{"formula": "Ba2MgB6O12", "sg": "No. 148", "case": "at 4.5 GPa", "xc": "GLLB-SC", "electron band mass [m_0]": 0.54}
{"formula": "ordered In0.5Al0.5Sb", "sg": "No. 160", "case": "+1.5% (0001) biaxial strain, out-of-plane dimension fixed", "xc": "SCAN", "electron band mass [m_0]": 0.03}
{"formula": "Al2GaBAs4", "sg": "No. 111", "case": "(001) in-plane biaxial strain of +2.4%", "xc": "DFT (PBEsol)", "remark": "doubtful: the gap is so narrow that the bands may be inverted", "electron band mass [m_0]": 0.21}
{"formula": "MgCd2ZnSe4", "sg": "Cm", "xc": "optB88-vdW", "electron band mass [m_0]": 0.10}